Simulation summary

* pristine ZrN(100) surface, etch step *NH + HCl(g) → Cl (on 1 Zr) + *NH-H (HCl splitting its H-Cl bond; once the site has reacted with 1 HCl), 1.36 nm² cell: r²SCAN+rVV10 (remark: not checked against measurements) adsorption energy before reaction (negative if bound) -0.72 eV, reaction energy (from the separated reactants to the product) -2.29 eV
* a free-standing (101) film of 16 cation layers cut from polar orthorhombic (Pca21) ZrO2, polar axis c, bare, faces named by its polarization as cut: r²SCAN+rVV10 (remark: not checked against measurements; the film left that phase as it relaxed, and what it became depends on the search) spacing between cation layers 1 and 2 (counted from the polarization's positive face) 1.500 Å, spacing between cation layers 2 and 3 (counted from the polarization's positive face) 2.050 Å, spacing between cation layers 3 and 4 (counted from the polarization's positive face) 1.760 Å, spacing between cation layers 4 and 5 (counted from the polarization's positive face) 1.837 Å, spacing between cation layers 5 and 6 (counted from the polarization's positive face) 1.809 Å, spacing between cation layers 6 and 7 (counted from the polarization's positive face) 1.815 Å
* NH2/NH-terminated amorphous Si3N4 (4.3 NH2/nm², 4.3 NH/nm²), reaction [C5H7O2]* + Mo(NtBu)2(NMe2)2 → NMe2* + [C5H7O2]Mo(NtBu)2(NMe2) (Mo(NtBu)2(NMe2)2 = bis(tert-butylimido)bis(dimethylamido)molybdenum) at a full inhibitor layer of acetylacetone (enol) (bound by Hacac + NH2* → C5H7O2* + NH3; 3.4 per nm²), 1.16 nm² cell, gas at 10 Pa: transition-state theory on r²SCAN+rVV10 (remark: not checked against measurements; crowded by its periodic images; from a constrained structure, not a true saddle; its edge-sharing tetrahedra may be unusually reactive; one patch of a glass that a learned potential made; the final products' energy is unknown; the slab has a lower form; with estimated vibrations) log10 of the net rate per site in s⁻¹, ignoring competing reactions (150 °C) -62.0, log10 of the net rate per site in s⁻¹, ignoring competing reactions (250 °C) -51.2, log10 of the net rate per site in s⁻¹, ignoring competing reactions (350 °C) -43.8
* a-In-Zn-O (cation ratio In:Zn = 1:5), O atom (bonded to 1 In and 3 Zn at 1.96 to 2.14 Å), defect-free, quenched sample 1: r2SCAN (remark: such values missed their lab check; a learned potential made the glass) quadrupole coupling C_Q of ¹⁷O -2.03 MHz, field-gradient asymmetry η 0.28
* migration of the cyclo[CCHCHCHCH] ligand from Rh(cyclo[CCHCHCHCH])(cod)* onto the Rh(111) surface, leaving Rh(cod)*, cod: 1,5-cyclooctadiene: optB88-vdW//rev-vdW-DF2 (remark: this method puts whole depositions too far uphill) reaction energy (each species adsorbed separately) 0.55 eV
* V_O near the interface of an amorphous Al2O3 layer on bixbyite In2O3(001), 0.0 Å into the amorphous Al2O3 from interface 2, total charge +1, reaction: H in the O vacancy → the vacancy + H on a nearby anion: HSE06 (remark: one path at one site in one model; not checked against measurements) forward barrier 1.89 eV
* clean a-HfO2, etch step HF(g) → F (on 1 Hf) + H (on 1 O) (HF splitting its H-F bond, starting over Hf and O), 1.19 nm² cell: RPBE//r²SCAN+rVV10 (remark: not checked against measurements; one patch of a glass that a learned potential made) adsorption energy before reaction (negative if bound) -0.04 eV, reaction energy (from the separated reactants to the product) -1.76 eV
* 4H-silicon carbide, Sc-H pair (Sc_Si–H_i), 4H polytype, charge -2, Cs symmetry: PBEsol at r²SCAN's lattice mean distance from H to 3 Si neighbours (for the defect's H, 96-site cell, one k-point) 1.848 Å
* cleavage of BH* to B* + H* on Mo(110) with a preadsorbed Cl adlayer of areal density 8.9 nm⁻², 1.12 nm² cell: RPBE//rev-vdW-DF2 (remark: the barrier may be too high, as the path starts above the reactants' lowest state; the layer rearranges into a higher form than its reference, and a lower one may exist) activation barrier from the adsorbed reactant 1.02 eV, energy of the transition state less that on the clean surface, both relative to the gas 1.52 eV
* a-In-Ga-O (cation ratio In:Ga = 3:1), O atom (bonded to 4 In; 3.41 Å from the defect) at interstitial H (charge -1; as H on metal; nearest metals In at 1.9 Å, In at 2.0 Å, Ga at 3.0 Å, In at 3.1 Å and In at 3.4 Å): LAK on r²SCAN geometries (remark: such values missed their lab check; a learned potential made the glass; usually not the lowest form at this charge; includes a lasting rearrangement of the glass) quadrupole coupling C_Q of ¹⁷O 2.11 MHz
* rutile magnesium fluoride, P-for-Mg substitution: r²SCAN with HSE06 band edges (remark: an unsure finite-size correction; the host's gap may be too narrow) transition level above valence band (+3/+1) 3.46 eV, transition level below conduction band (+3/+1) 6.00 eV, transition level above valence band (-2/-3) 8.61 eV, transition level below conduction band (-2/-3) 0.86 eV
* a shorted capacitor of polar (Pca21) Hf0.5Zr0.5O2 (111) between Co(0001) electrodes, 6 cation planes thick, ordered alloy, hcp Co strained to fit the film, abrupt single-domain model, polarization counted from cubic fluorite, planes counted from the interface that the polarization points away from: r²SCAN+rVV10 (remark: not checked against measurements) out-of-plane polar cation-anion offset in cation plane 1 0.15 Å, out-of-plane polar cation-anion offset in cation plane 2 0.16 Å, out-of-plane polar cation-anion offset in cation plane 3 0.17 Å, out-of-plane polar cation-anion offset in cation plane 4 0.17 Å, out-of-plane polar cation-anion offset in cation plane 5 0.17 Å, out-of-plane polar cation-anion offset in cation plane 6 0.19 Å
* the Σ37 (743)[-111] symmetric tilt grain boundary in bcc W: RPBE (remark: the same calculation in r2SCAN missed its lab check; may depend on the cell's size) grain boundary energy 1.816 J/m²
* pseudomorphic Nb on Au(100): rev-vdW-DF2 (remark: the same calculation in r2SCAN+rVV10 missed its lab check on wetting; the program warned about an electronic state) binding energy per atom of the first monolayer against free atoms (positive if bound) 6.47 eV
* pristine TiN(100), reaction HexSH → C6H13S* + H* (by S-H scission, with the H going to the surface's N; HexSH = hexanethiol), 1.16 nm² cell: rev-vdW-DF2//r²SCAN+rVV10 (remark: not checked against measurements) reaction energy (from the separated reactants to the adsorbed products) -1.12 eV
* a-In-Ga-O (cation ratio In:Ga = 1:1), O atom (bonded to 3 Ga; 2.83 Å from the defect) at an O vacancy holding one H (charge -1; as H on metal; the missing O was bonded to 2 In and 1 Ga; nearest metals Ga at 1.7 Å, In at 2.3 Å, In at 2.4 Å, Ga at 3.1 Å and In at 3.2 Å): LAK on r²SCAN geometries (remark: such values missed their lab check; a learned potential made the glass; metals trap two of the electrons, and in HSE06 such forms are almost never as stable as charge +1) quadrupole coupling C_Q of ¹⁷O 5.05 MHz
* amorphous oxide with a metal composition of In:Ga:Zn = 2:1:3, O atom (neighbours Ga at 1.83 Å (which has 4 O), Zn at 1.95 Å (4 O), In at 2.10 Å (6 O); H at 2.20 Å; 2.2 Å from the defect) at interstitial H (charge 0; as H on metal; nearest metals Zn at 1.8 Å, Zn at 1.9 Å, Zn at 2.6 Å, Ga at 2.6 Å and Zn at 3.0 Å): LAK on r²SCAN geometries (remark: a learned potential made the glass; the structure isn't a minimum in HSE06; this form is never the stable one in HSE06) net s spin on the atom (in its PAW sphere) 0.004 electrons, net p spin on the atom (in its PAW sphere) 0.096 electrons
* free-standing (110) slab of monoclinic (P21/c) Hf0.5Zr0.5O2 with 16 cation layers, Hf and Zr in alternate planes, bare: r²SCAN+rVV10 (remark: not checked against measurements) mean cation Bader charge in cation layer 7 (counted from the face with the higher vacuum level) 2.66 e, mean cation Bader charge in cation layer 8 (counted from the face with the higher vacuum level) 2.66 e, mean cation Bader charge in cation layer 9 (counted from the face with the higher vacuum level) 2.66 e, mean cation Bader charge in cation layer 10 (counted from the face with the higher vacuum level) 2.66 e, mean cation Bader charge in cation layer 11 (counted from the face with the higher vacuum level) 2.66 e, mean cation Bader charge in cation layer 12 (counted from the face with the higher vacuum level) 2.66 e
* Si3N4/GaN stack with interfaces on the polar GaN faces, N atom (bonded to 3 Si at 1.72 to 1.80 Å; 3.0 Å from the defect's centre; 4.2 Å into the amorphous Si3N4 from the interface at the Ga face (0001) of GaN) at an N vacancy (charge -1; 5.1 Å into the amorphous Si3N4 from the interface at the Ga face (0001) of GaN) in a stack: r²SCAN ΔSCF on HSE06 geometries (remark: atoms' shifts narrowly missed their lab check; one small model of the interface; includes a wider rearrangement of the stack; includes this model's interface dipole) core-level N 1s binding-energy shift (relative to the mean line inside the GaN without the defect) -0.87 eV
* single Zn adatom on a free-standing pristine 1T-HfSe2 monolayer: rev-vdW-DF2 on r²SCAN+rVV10 geometries (remark: not checked against measurements; may not be converged) barrier to pass through the sheet from where it lands 2.55 eV
* gaseous HfF4(SMe2): PBE0-D3(BJ) Hf-F distance (centre to ligand) 1.908 Å, Hf-S distance (centre to ligand) 2.816 Å, intrinsic atomic orbital charge on the central Hf 1.86 e, Bader charge on the central Hf 2.79 e
* amorphous phase of InGaZnO4 (270 K/ps quench), In atom (neighbours O at 2.02, 2.03, 2.08 and 2.12 Å; nearest metal Zn at 3.18 Å; 5.23 Å from the defect) at an O vacancy (charge +1; the missing O was bonded to 2 In and 1 Ga; nearest metals Ga at 1.8 Å, In at 2.0 Å, In at 2.5 Å, Ga at 3.5 Å and In at 3.5 Å): r2SCAN (remark: not checked against measurements; a learned potential made the glass; this method's Ga and In couplings were 30 to 70% too small in two measured radicals; the isotropic part lacks core polarization; this form is never the stable one in HSE06) isotropic ¹¹⁵In hyperfine coupling 82.6 MHz, principal ¹¹⁵In hyperfine value (smallest in size) 79.4 MHz, principal ¹¹⁵In hyperfine value (middle in size) 79.6 MHz, principal ¹¹⁵In hyperfine value (largest in size) 88.9 MHz
* anatase TiO2, (101) film at +0.5% biaxial strain, space group C2/m, the ideal anatase cell's axes: PBEsol on r²SCAN+rVV10 geometries (remark: not checked against measurements) mean Born effective charge of Ti along a 6.61 e, mean Born effective charge of Ti along b 6.50 e, mean Born effective charge of Ti along c 5.73 e, mean Born effective charge of O along a -3.30 e, mean Born effective charge of O along b -3.25 e, mean Born effective charge of O along c -2.87 e
* amorphous SiO2 surface bearing 4.1 OH groups per nm², reaction [C2H2N3]* + HfCp(NMe2)3 → NMe2* + [C2H2N3]Hf(C5H5)(NMe2)2 (HfCp(NMe2)3 = (cyclopentadienyl)tris(dimethylamido)hafnium) at a full inhibitor layer of 1,2,4-triazole (bound by triazole + OH* → C2H2N3* + H2O; 3.4 per nm²), less one molecule per cell,, 1.45 nm² cell: rev-vdW-DF2//r²SCAN+rVV10 (remark: not checked against measurements; one patch of a glass that a learned potential made; the by-product is still bonded; the slab has a lower form) reaction energy (from the separated reactants to an intermediate that still holds the by-product) -0.84 eV
* Au_6 cluster on a 1T-HfS2 monolayer, lowest form found, unreacted with the surface: PBEsol (remark: the same calculation in r2SCAN+rVV10 missed its lab check) energy per atom relative to the bulk metal 1.17 eV, binding energy per atom against free atoms (positive if bound) 2.56 eV, energy to split into adsorbed clusters of 4 and 2 atoms 1.78 eV, energy to split into adsorbed clusters of 3 and 3 atoms 1.47 eV
* individual cobalt atom adsorbed on Si(111) whose outermost atoms are each terminated by one hydrogen atom, including any reaction with the surface: r²SCAN+rVV10 (remark: this method missed its lab check; an atom lies within the surface; it reacts with the surface, and a lower structure may well be missing) binding energy against the free atom (positive if bound) 3.24 eV
* (001) face of bare monoclinic WO3, ordered monolayer of the phosphonic acid C11H25O3P (R-PO(OH)2 → RPO3H* + H*, R = undecyl, H* on a surface anion): optB88-vdW on rev-vdW-DF2 geometries (remark: not checked against measurements; a small difference, which magnifies errors; at one density or more, protons moved, so the layer isn't quite the equation's product) reaction energy per added molecule (on going from 1.84 to 3.69 per nm², negative if favourable) -3.3 eV
* CrB-type HfAl: RPBE//rev-vdW-DF2 (remark: not checked against measurements) harmonic free energy of formation at 200 °C -0.379 eV/atom, harmonic free energy of formation at 300 °C -0.374 eV/atom, harmonic free energy of formation at 400 °C -0.370 eV/atom
* zinc-blende gallium(III) arsenide (space group #216), Cu interstitial, charge +1, no free-carrier scattering: PBEsol (partly with r²SCAN force constants) + T-matrix and Boltzmann transport (remark: the same calculation in r2SCAN missed its lab check on dopants that give free carriers; the defect's scattering is probably a little low; rough, as an atom is too loosely held to be harmonic; rough, as it relaxed to another structure than r2SCAN's; that move may be an artifact of one k-point) lattice thermal conductivity at 300 K (1e17 defects/cm³) 35.8 W/(m K), lattice thermal conductivity at 300 K (1e18 defects/cm³) 34.7 W/(m K), lattice thermal conductivity at 300 K (1e19 defects/cm³) 29.9 W/(m K), lattice thermal conductivity at 300 K (1e20 defects/cm³) 18.3 W/(m K), lattice thermal conductivity at 300 K (1e21 defects/cm³) 7.60 W/(m K)
* zinc-blende Si0.5Ge0.5, P-vacancy pair (P_Ge–Va_Si), an ordered alloy, charge -2, spin 1/2, about Cs symmetry, nucleus: Si with 4 Ge at 2.40 Å, 6.24 Å from the atom with the most spin, mean of 2 alike: PBEsol on HSE06 geometries net spin on the atom (in its Voronoi cell) 0.010 electrons
* amorphous Al2O3 with 7.2 F per nm², reaction F* + SiMe3(NMe2) → NMe2* + SiMe3F (SiMe3(NMe2) = (dimethylamino)trimethylsilane), 1.11 nm² cell: HSE06-D3(BJ)//r²SCAN+rVV10 (remark: r2SCAN+rVV10 missed its lab check on barriers; one patch of a glass that a learned potential made; other bonds change too; the slab has a lower form) activation barrier (from the adsorbed state) 1.88 eV, transition-state energy (relative to the separated reactants) -0.03 eV
* S on the Si site at the coincidence interface between tetragonal MoSi2(110) and N-terminated TaN(0001) in the WC structure, most stable site, one solute atom per 0.71 nm², matched at 4:9 surface cells, rotated by 0.1°, TaN strained by 2.8% and 2.5%: r2SCAN (remark: an idealized interface, with no sites tried inside the TaN) shortest S-Mo distance from the solute 2.52 Å, shortest S-Si distance from the solute 2.59 Å, Bader charge of the S solute -0.84 e, Voronoi volume of the S solute 17.0 Å³